r2SCAN gives ordered Hf0.2Zr0.8Co (space group P4/mmm) a CIELAB lightness L* of 73, an a* coordinate in CIELAB color space of 1, a b* coordinate in CIELAB colour space of -5 and a chroma C* of 5.
r2SCAN predicts that NiP4 (space group P21/c) has a CIELAB lightness L* of 67, an a* coordinate in CIELAB color space of 1, a b* coordinate in CIELAB colour space of -6 and a chroma C* of 6.
r2SCAN gives Zr4GaSn (space group P4/mcc) a CIELAB lightness L* of 76, an a* coordinate in CIELAB color space of -1, a b* coordinate in CIELAB colour space of 2 and a chroma C* of 3.
r2SCAN predicts that Ce2PaO6 (space group P-3m1) has a CIELAB lightness L* of 49, an a* coordinate in CIELAB color space of 0.00, a b* coordinate in CIELAB colour space of -4 and a chroma C* of 4.